Computed values

PBEsol at r2SCAN's lattice run on wurtzite ZnO [P63mc], N on O's site next to Na on Zn's site, charge +2, C1 symmetry finished: N-O bond distance at the defect site = 1.259 Å
r2SCAN meta-GGA run on ordered Hf0.5Zr0.5O2 [Pc], Y-N pair (Y_{Hf}–N_{O}), polar o-phase, alternating Hf/Zr (001) layers, q = 0, 3-coordinate O site, defect point group C1 finished: N-O bond distance at the defect site = 1.531 Å, net spin magnetic moment = 0 μB
r2SCAN meta-GGA run on cubic Y2O3 [Ia-3], N-for-O substitution (N_{O}), charge state +2, C1 symmetry finished: N-O bond distance at the defect site = 1.393 Å, net spin magnetic moment = 1 μB
HSE06 at r2SCAN's lattice run on HfO2 [Pca2_1], Ta-N pair (Ta_{Hf}–N_{O}), q = +2, 3-coordinate O site, point group C1 finished: N-O bond distance at the defect site = 1.507 Å